Calculated properties

We ran PET-OMAD-S (machine-learned potential) on CaPbTe2 (space group R-3m) and found that its elastic stiffness constant C<sub>44</sub> is 33.18 GPa, its Poisson's ratio ν<sub>H</sub> in the Hill approximation is 0.246, its longitudinal sound velocity v<sub>l</sub> (polycrystalline) is 3.152 km s⁻¹, its polycrystalline transverse sound velocity is 1.829 km s⁻¹ and its elastic Debye temperature θ<sub>D</sub> is 189.0 K.

When CaHfCu<sub>4</sub>Al<sub>2</sub> (space group P-6m2, hexagonal) is calculated with MACE-MPA-0 (machine-learned potential), the elastic stiffness constant C<sub>44</sub> is 41.98 GPa, the Poisson's ratio ν<sub>H</sub> in the Hill approximation is 0.265, the longitudinal sound velocity v<sub>l</sub> (polycrystalline) is 4.486 km s⁻¹, the polycrystalline transverse sound velocity is 2.536 km s⁻¹ and the elastic Debye temperature θ<sub>D</sub> is 327.6 K.

When YPtAl (space group P-62m, hexagonal) is calculated with PET-OMAD-S (machine-learned potential), the elastic stiffness constant C<sub>44</sub> is 50.86 GPa, the Poisson's ratio ν<sub>H</sub> in the Hill approximation is 0.359, the longitudinal sound velocity v<sub>l</sub> (polycrystalline) is 4.183 km s⁻¹, the polycrystalline transverse sound velocity is 1.964 km s⁻¹ and the elastic Debye temperature θ<sub>D</sub> is 245.7 K.

We ran PET-OMAD-S+D3(BJ) (machine-learned potential) on Ga<sub>2</sub>SiTe (space group I-42d, tetragonal) and found that its elastic stiffness constant C<sub>44</sub> is 38.92 GPa, its Poisson's ratio ν<sub>H</sub> in the Hill approximation is 0.300, its longitudinal sound velocity v<sub>l</sub> (polycrystalline) is 4.448 km s⁻¹, its polycrystalline transverse sound velocity is 2.378 km s⁻¹ and its elastic Debye temperature θ<sub>D</sub> is 272.1 K.

When W<sub>4</sub>Mo<sub>3</sub> (space group R3m, rhombohedral) is calculated with EAM (force field), the elastic stiffness constant C<sub>44</sub> is 145.5 GPa, the Poisson's ratio ν<sub>H</sub> in the Hill approximation is 0.291, the longitudinal sound velocity v<sub>l</sub> (polycrystalline) is 5.622 km s⁻¹, the polycrystalline transverse sound velocity is 3.050 km s⁻¹ and the elastic Debye temperature θ<sub>D</sub> is 403.1 K.

We ran MACE-MPA-0 (machine-learned potential) on MgAgCu<sub>2</sub> (space group I4/mmm, tetragonal) and found that its elastic stiffness constant C<sub>44</sub> is 57.42 GPa, its Poisson's ratio ν<sub>H</sub> in the Hill approximation is 0.324, its longitudinal sound velocity v<sub>l</sub> (polycrystalline) is 4.293 km s⁻¹, its polycrystalline transverse sound velocity is 2.189 km s⁻¹ and its elastic Debye temperature θ<sub>D</sub> is 296.2 K.

We ran HISS on ScAgCuIn (space group F-43m, cubic) and found that its elastic stiffness constant C<sub>44</sub> is 71.06 GPa and its Poisson's ratio ν<sub>H</sub> in the Hill approximation is 0.319.

When LiAgZnSiSe<sub>4</sub> (space group I-4, tetragonal) is calculated with PET-MAD-S 1.6+D3(BJ) (machine-learned potential), the elastic stiffness constant C<sub>44</sub> is 21.21 GPa, the Poisson's ratio ν<sub>H</sub> in the Hill approximation is 0.326, the longitudinal sound velocity v<sub>l</sub> (polycrystalline) is 3.999 km s⁻¹, the polycrystalline transverse sound velocity is 2.033 km s⁻¹ and the elastic Debye temperature θ<sub>D</sub> is 239.4 K.